First-principles data

We ran HSE06 ΔSCF on r2SCAN geometries on an interstitial hydrogen atom neighboring nitrogen on the oxygen site (H_i–N_O) in baddeleyite-type HfO2 (charge +2, on the O site with 3 Hf at 2.04 to 2.14 Å, atom: Hf with 6 O at 2.08 to 2.21 Å and 1 N at 2.27 Å, 2.3 Å from the defect) (remark: such values missed their lab check, which had only other elements; the frozen core may make Hf's shifts 10 to 20% too large) and found that its Hf 4f core-level shift (CLS) referenced to the ideal bulk crystal is 0.40 eV. We ran HSE06 ΔSCF on a Hf atom (bonded to 7 O at 2.00 to 2.22 Å; 2.6 Å from the defect's centre; 1.5 Å into the monoclinic HfO2 from the interface) at interstitial H (charge +1; 0.4 Å into the amorphous SiO2 from the interface) in a stack of monoclinic HfO2(001) film on an amorphous SiO2 substrate (remark: atoms' shifts narrowly missed their lab check; one small model of the interface; the frozen core made Hf's shifts 21% too large in test molecules) and found that its Hf 4f binding energy shift with respect to the same atom without the defect is 0.79 eV. When a Hf atom (bonded to 7 O at 2.05 to 2.37 Å; 2.9 Å from the defect's centre; 3.1 Å into the amorphous HfO2 from the interface) at an O vacancy (charge +1; spin moment 1 μB; 1.7 Å into the amorphous HfO2 from the interface) in a stack of amorphous HfO2 on amorphous Al2O3 is calculated with r2SCAN ΔSCF on HSE06 geometries (remark: atoms' shifts narrowly missed their lab check; one small model of the interface; the mean of any spin-split line; includes a wider rearrangement of the stack; the carrier is trapped on other atoms nearby; includes a move of the unpaired electrons, which photoemission may not show; the frozen core made Hf's shifts 21% too large in test molecules), the Hf 4f binding energy shift with respect to the same atom without the defect is -0.17 eV. We ran r2SCAN ΔSCF on an oxygen-site vacancy neighboring silicon on the hafnium site (VO–SiHf) in ordered Hf0.5Zr0.5O2 (Pc, monoclinic) (polar orthorhombic phase, Hf and Zr in alternate (001) planes, charge +2, on the O site with 2 Hf at 2.04 to 2.14 Å and 1 Zr at 2.17 Å, atom: Hf with 6 O at 2.05 to 2.17 Å, 2.3 Å from the defect) (remark: such values missed their lab check, which had only other elements; the frozen core may make Hf's shifts 10 to 20% too large) and found that its Hf 4f core-level shift (CLS) referenced to the ideal bulk crystal is 0.47 eV, its Hf 4f initial-state CLS vs. defect-free bulk is 0.47 eV and its screening contribution to the Hf 4f binding-energy shift with respect to the pristine crystal is 0.00 eV. When a Hf atom (bonded to 7 O at 2.03 to 2.22 Å; 2.1 Å from the defect's centre; 6.1 Å into the amorphous HfO2 from the interface) at an O vacancy (charge +2; 4.4 Å into the amorphous HfO2 from the interface) in a stack of non-crystalline HfO2 layer over a non-crystalline In3GaZn2O8 underlayer is calculated with PBEsol ΔSCF on HSE06 geometries (remark: atoms' shifts narrowly missed their lab check; one small model of the interface; includes a wider rearrangement of the stack; atoms move off their sites; the defect has rebonded away from its first site; the frozen core made Hf's shifts 21% too large in test molecules), the Hf 4f chemical shift from the average binding energy in the bulk-like region of the amorphous HfO2 in the absence of the defect is 0.21 eV, the initial-state contribution to the Hf 4f core-level shift relative to the mean line position inside defect-free amorphous HfO2 is 0.24 eV and the Hf 4f final-state shift, referenced to the mean peak position in the interior of the pristine amorphous HfO2 is -0.03 eV. When a Hf atom (bonded to 7 O at 1.99 to 2.83 Å; 2.9 Å into the amorphous HfO2 from the interface) in a stack of HfO2/Ga-terminated GaAs(001) is calculated with r2SCAN ΔSCF on HSE06 geometries (remark: atoms' shifts narrowly missed their lab check; one small model of the interface; the frozen core made Hf's shifts 21% too large in test molecules), the Hf 4f binding energy shift relative to the average inside the amorphous HfO2 is -0.23 eV. When a Hf atom (bonded to 6 O at 2.05 to 2.28 Å and 1 Si at 2.99 Å; 2.0 Å from the defect's centre; 1.4 Å into the orthorhombic Hf0.5Zr0.5O2 from the interface) at an O vacancy (charge 0; 0.3 Å into the orthorhombic Hf0.5Zr0.5O2 from the interface) in a stack of orthorhombic Hf0.5Zr0.5O2(100) on amorphous SiO2 is calculated with PBEsol ΔSCF on HSE06 geometries (remark: atoms' shifts narrowly missed their lab check; one small model of the interface; the alloy is an ordered stand-in; the frozen core made Hf's shifts 21% too large in test molecules), the Hf 4f binding energy shift with respect to the same atom without the defect is -0.12 eV, the Hf 4f core-level shift in the initial-state approximation, with respect to the same atom in the absence of the defect is 0.06 eV and the final-state relaxation contribution to the Hf 4f BE shift vs. the same atom with no defect is -0.18 eV. When hafnium on the silicon site neighboring boron on the silicon site (HfSi–BSi) in alpha-quartz SiO2 (P3221, trigonal) (charge -1, atom: Hf with 4 O at 1.89 to 1.95 Å, part of the defect) is calculated with r2SCAN ΔSCF (remark: such values missed their lab check, which had only other elements; the frozen core may make Hf's shifts 10 to 20% too large), the ΔE_B(Hf 4f) relative to Hf_Si (q = 0) is -1.17 eV, the initial-state component of the Hf 4f XPS chemical shift, referenced to hafnium substituting for silicon in the 0 charge state is -1.13 eV and the final-state contribution to the Hf 4f core-level shift relative to Hf on the Si site in charge state 0 is -0.04 eV. We ran PBEsol ΔSCF on r2SCAN geometries on a Hf atom (bonded to 5 O at 2.09 to 2.15 Å and 2 Ru at 2.86 to 3.27 Å; 2.0 Å from the defect's centre; 2.6 Å into the amorphous HfO2 from the electrode's outer plane) at an O vacancy (2.2 Å into the amorphous HfO2 from the electrode's outer plane) in a stack of Ru/a-HfO2/Ru junction with (0001)-oriented electrodes (remark: atoms' shifts narrowly missed their lab check; one small model of the interface; the stack has a lower, rebuilt form; includes a wider rearrangement of the stack; a final state screened by an electron from the metal, up to 1 eV under the poorly screened one; the frozen core made Hf's shifts 21% too large in test molecules) and found that its Hf 4f binding energy shift with respect to the same atom without the defect is 0.07 eV, its Hf 4f core-level shift in the initial-state approximation, with respect to the same atom in the absence of the defect is 0.23 eV and its final-state relaxation contribution to the Hf 4f BE shift vs. the same atom with no defect is -0.16 eV. When a Hf atom (bonded to 1 H at 1.95 Å, 5 O at 2.01 to 2.50 Å and 1 N at 2.52 Å; bonded to the added H; 2.6 Å into the monoclinic HfO2(010) from the electrode's outer plane) at H on O's site (1.8 Å into the monoclinic HfO2(010) from the electrode's outer plane) in a stack of TiN(001)/monoclinic HfO2(010)/TiN(001) capacitor is calculated with LAK ΔSCF on r2SCAN geometries (remark: atoms' shifts narrowly missed their lab check; one small model of the interface; the stack has a lower, rebuilt form; without the defect, a final state screened by an electron from the metal, up to 1 eV under the poorly screened one; a final state screened by an electron from the metal, up to 1 eV under the poorly screened one; the frozen core made Hf's shifts 21% too large in test molecules), the Hf 4f binding energy shift with respect to the same atom without the defect is 0.34 eV. When a Hf atom (bonded to 7 O at 2.00 to 2.61 Å; 5.4 Å into the amorphous HfO2 from the interface) in a stack of non-crystalline HfO2 layer over a non-crystalline InGaZnO4 underlayer is calculated with HSE06 ΔSCF (remark: atoms' shifts narrowly missed their lab check; one small model of the interface; the frozen core made Hf's shifts 21% too large in test molecules), the Hf 4f binding energy shift relative to the average inside the amorphous HfO2 is -0.02 eV. We ran PBEsol ΔSCF on HSE06 geometries on a Hf atom (bonded to 5 O at 1.96 to 2.24 Å; 2.1 Å from the defect's centre; 0.6 Å into the amorphous HfO2 from the interface) at an O vacancy with added NH (charge +4; 0.4 Å into the amorphous InGaZn4O7 from the interface) in a stack of non-crystalline HfO2 layer over a non-crystalline InGaZn4O7 underlayer (remark: atoms' shifts narrowly missed their lab check; one small model of the interface; includes a wider rearrangement of the stack; atoms move off their sites; the passivant doesn't stay bonded at the defect; the frozen core made Hf's shifts 21% too large in test molecules) and found that its Hf 4f chemical shift from the average binding energy in the bulk-like region of the amorphous HfO2 in the absence of the defect is 0.32 eV, its initial-state contribution to the Hf 4f core-level shift relative to the mean line position inside defect-free amorphous HfO2 is 0.33 eV and its Hf 4f final-state shift, referenced to the mean peak position in the interior of the pristine amorphous HfO2 is -0.01 eV. We ran r2SCAN ΔSCF on HSE06 geometries on a Hf atom (bonded to 6 O at 1.99 to 2.15 Å; 4.2 Å into the amorphous HfO2 from the SiO2/HfO2 interface nearest the channel's upper face) in a stack of HfO2/SiO2 on Si(001) (model 2) (remark: atoms' shifts narrowly missed their lab check; one small model of the interface; a final state kept from drawing electrons into an empty level; the frozen core made Hf's shifts 21% too large in test molecules) and found that its Hf 4f binding energy shift relative to the average inside the amorphous HfO2 is -0.25 eV.